Computed values

With AMSET without the carriers' screening of phonons (r2SCAN's bands fitted to HSE06's, with spin-orbit coupling), we obtain for Cs2P2S6 (space group Immm, #71) an n-type carrier mobility at 900 K computed with AMSET of 1 cm² V⁻¹ s⁻¹, an n-type PF_max at 900 K calculated with AMSET of 1.7 μW/(cm K²), an AMSET-predicted Seebeck coefficient α at 900 K for 10¹⁹ cm⁻³ electron doping of -515 uV/K, a maximum n-type thermoelectric figure of merit at 900 K for an assumed κ_L of 0.15, an electron mobility μ_e at 900 K along the second-highest-mobility axis (AMSET) of 1 cm² V⁻¹ s⁻¹ and a polar optical phonon scattering rate of electrons in the pure crystal at 900 K of 976.0 per ps.

Calculations on BaCdS2 (space group Pnma, #62) with a model fitted to full electron-phonon transport (PBEsol, on bands fitted to HSE06's) yield an optimized power factor S²σ for electron doping (directional mean, model calibrated on full matrix elements) of 1.8 μW/(cm K²).

Calculations on As3CaCoO12Ti (space group R3c, #161) with Boltzmann equation in r2SCAN+U yield an off-diagonal share of the phonon thermal conductivity at 300 K in an r2SCAN+U BTE calculation of 55.01 % and a mean relative phonon linewidth at 300 K (BTE, r2SCAN+U) of 6.16 %.

With r2SCAN+rVV10, we obtain for Cr3K2Te6 (space group C2/m, #12) a plasma energy (minimum over polarisation directions) of 0.22 eV, a principal plasma energy ratio ħω_p,mid/ħω_p,max of 1, an integrated solar absorptance A_sol of an optically flat surface of 69 %, a visible light transmittance of a film 10 nm thick of 50 %, a −ε_1/ε_2 at 633 nm of 0.00 and a reflectivity at 633 nm of 31 %.